Within r2SCAN meta-GGA, monoclinic Ag₄Au₂TaNbSe₇S (Pm, #6) is found to have a ρ of 6.025 g/cm³, a ⟨d_NN⟩ of 2.496 angstrom, an a of 5.994 angstrom, a b lattice parameter of 8.741 angstrom, a c-axis lattice parameter of 8.860 angstrom and an angle β between the conventional lattice vectors a and c of 90.94 degrees.

triclinic ordered Ta₀.₅Nb₀.₅W₅ (P1̄, #2) was studied in rVV10, where its density of states within about 0.4 eV of the Fermi energy equals 0.396 states/eV per atom.

monoclinic ordered AlSe₀.₅S₀.₅ (P2/m, #10) was studied in BLYP+D3(BJ), where its bulk modulus B equals 42 GPa.

cubic RhNiP (F4̄3m, #216) was studied in PET-OMat-S (machine-learned potential), where its ΔH_f equals -0.64 eV/atom.

Within vdW-DF3-opt2, tetragonal CaIrCoSi₂ (I4̄m2, #119) is found to have an atomic volume of 15.8 Å³ per atom.

Within DFT-LDA, cubic Ca₃AlO (Pm3̄m, #221) is found to have an atomic volume of 20.9 Å³ per atom.

Within r2SCAN meta-GGA, monoclinic BeZnCd₄Se₆ (Cm, #8) (constrained to the BeZnCd₄S₆ lattice) (remark: without LO-TO splitting) is found to have a maximum zone-center phonon frequency (no LO-TO splitting) of 569 1/cm.

tetragonal NaGaGeO₄ (I4̄, #82) was studied in DD-RSH-CAM, where its calculated bandgap energy equals 7.81 eV.

orthorhombic NiAsTe (Pmn2₁, #31) (constrained to the NiAsSe lattice) was studied in TM, where its density of states within about 0.2 eV of the Fermi energy equals 0.467 states/eV per atom.

monoclinic Li₂GaScO₄ (P2/m, #10) was studied in MACE-MPA-0 (machine-learned potential), where its ΔH_f equals -2.57 eV/atom.

Within AM05, trigonal GeSi₆C (P3m1, #156) is found to have a density of states within about 0.2 eV of the Fermi energy of 0.104 states/eV per atom.

Within DFT-LDA, rhombohedral ZrTeHBr (R3m, #160) is found to have a calculated direct band gap of 1.696 eV.